{"compound": "added carbon atom in amorphous Ti35Al15N50", "system": "average of cells, highest saddle of the minimax percolating path", "method": "r²SCAN", "remark": "a learned potential made the glass", "minimum C–host separation [angstrom]": 1.71, "CN(C)": 5}